{"compound": "gas-phase insertion reaction of SiH₂ with SiHCl₃ giving SiH₃SiCl₃", "method": "transition-state theory with Eckart tunneling on PBE0-D3(BJ)//ωB97X-D3(BJ)", "remark": "the same calculation in ωB97M-V missed its lab check on rates; part of the path wasn't followed, so the barrier may be higher; overstated, as the saddle lies below the reactants; may be far slower at low pressure", "common logarithm of the high-pressure limiting rate coefficient in cm³ molecule⁻¹ s⁻¹ at 100 °C": -9.5, "common logarithm of the high-pressure limiting rate coefficient in cm³ molecule⁻¹ s⁻¹ at 200 °C": -10.0, "common logarithm of the high-pressure limiting rate coefficient in cm³ molecule⁻¹ s⁻¹ at 300 °C": -10.5, "common logarithm of the high-pressure limiting rate coefficient in cm³ molecule⁻¹ s⁻¹ at 400 °C": -10.8}
{"compound": "beta-silicon nitride", "system": "Y incorporated on the Si sublattice (Y_Si), -1 charge state, 1 × 10²⁰ defects per cm³, excluding scattering by free carriers, isotropic average", "method": "PBEsol (partly with r2SCAN force constants) + T-matrix and Boltzmann transport", "remark": "the same calculation in r2SCAN missed its lab check on dopants that give free carriers; the defect's scattering is probably a little low; this method makes the pure crystal's conductivity far too high; a defect's relative effect may be much too large", "lattice thermal conductivity reduction at 300 K [%]": 71}
{"compound": "gas-phase reaction e + C₅F₁₀O → CF₃⁺ + CF₃CFC(O)CF₃ + 2e", "system": "parent molecule: perfluoro(3-methyl-2-butanone)", "method": "B2GP-PLYP-D3(BJ)//ωB97X-D3(BJ)", "remark": "this method's mean absolute error is over its lab check's limit", "thermochemical threshold at 0 K [eV]": 12.39}
{"compound": "gas-phase dissociative electron attachment e⁻ + SnCl2(NMe3) → SnCl(NMe3)⁻ (as loosely held pieces) + Cl", "method": "r2SCAN-D4//ωB97X-D3(BJ)", "remark": "not checked against measurements", "thermochemical threshold at 0 K [eV]": 3.47}